Formula; Case; Functional; Remark; Result
otherwise H-covered Si(001)-(2×1) with SB steps (rebonded); reaction Ge2H6(g) → Ge2H5* + H* (dissociative adsorption) at two neighbouring rebonded atoms at a step's foot (bare Si and bare Si), in-plane supercell area 4.73 nm²; r²SCAN+rVV10; the saddle may be that of another motion; "TS distance between the Ge and Si atoms that become bonded 3.47 Å; TS distance between the H and Si atoms that become bonded 1.70 Å; d(Ge–H) at the TS (bond cleaved) 1.69 Å; lower bound on the imaginary mode frequency at the first-order saddle point 24 1/cm"
Cl-terminated monoclinic HfO2(-111) (2.3 terminal and 6.9 bridging Cl nm⁻²); (dimethylamino)trimethylsilane adsorbed, in-plane cell area 1.31 nm²; r²SCAN+rVV10; includes the strain of a crowded layer; "shortest adsorbate–surface H–Cl distance (H of the adsorbate, Cl of the surface) 2.81 Å; Bader net charge of the adsorbate 0.01 e"
gaseous Al(O)Me; name: methyloxoaluminium; ωB97M-V without VV10//ωB97X-D3(BJ); not checked against measurements; static isotropic electronic polarizability α_iso 6.69 Å³
amorphous TiO2 with 4.1 OH/nm²; "reaction O-[C4H12NSi]* + HfCl4 → O-HfCl3* + [C4H12NSi]Cl* at a full inhibitor layer of bis(dimethylamino)dimethylsilane (bound by SiMe2(NMe2)2 + H* → SiC4H12N* + C2H7N; 2.0 per nm²), 1.46 nm² surface unit cell, gas-phase pressure of 10 Pa"; transition-state theory on optB88-vdW//r²SCAN+rVV10; "not checked against measurements; one patch of a glass that a learned potential made; the product can fall back, so it assumes a further step that takes 1 s; with estimated vibrations"; "log10 of the net rate per site in s⁻¹ at 150 °C, ignoring competing reactions -4.5; log10 of the net rate per site in s⁻¹ at 250 °C, ignoring competing reactions -5.6; log10 of the net rate per site in s⁻¹ at 350 °C, ignoring competing reactions -6.9"
intermediate of the gas-phase ligand exchange Mo(N(CH3)2)4 + BH3 → MoH(N(CH3)2)3 + BH2N(CH3)2; singlet, both breaking and forming bonds present; ωB97X-V; -; "scissile Mo–N bond distance 2.10 Å; Mo-N Mayer bond order (bond broken by the reaction) 0.57; scissile B–H bond distance 1.27 Å; B-H Mayer bond order (bond broken by the reaction) 0.67; separation of the molybdenum and hydrogen atoms between which the reaction forms a bond 1.96 Å; Mayer bond order for the molybdenum–hydrogen bond established in the course of the reaction 0.29"
Cu_In point defect in suspended monolayer InSe; -; HSE; such sites, shapes and spins missed their lab check; "total spin magnetization for charge state 0 0.0 μB; nearest-neighbour Cu–Se distance in charge state 0 2.34 Å; net atomic charge of Cu from Bader analysis, charge state 0 0.35 e; total spin magnetization for charge state -1 1 μB; nearest-neighbour Cu–Se distance in charge state -1 2.42 Å; net atomic charge of Cu from Bader analysis, charge state -1 0.28 e"
wz-GaN with a cation-site Y concentration of 33.3%; (0001) layer biaxially strained by -3%, one Ga32Y16N48 quasirandom cell, no configurational averaging; r²SCAN+rVV10; -; "mean Z*⊥(Ga), perpendicular to c 2.66 e; mean Z*∥(Ga), parallel to c 2.79 e; mean Z*⊥(Y), perpendicular to c 3.28 e; mean Z*∥(Y), parallel to c 3.38 e; mean Z*⊥(N), perpendicular to c -2.87 e; mean Z*∥(N), parallel to c -2.98 e"
dissociative electron attachment to gas-phase SiH3O yielding O⁻ and SiH3; parent molecule: siloxy radical; PBE0-D3(BJ)//ωB97X-D3(BJ); not checked against measurements; thermodynamic threshold energy at 0 K 3.11 eV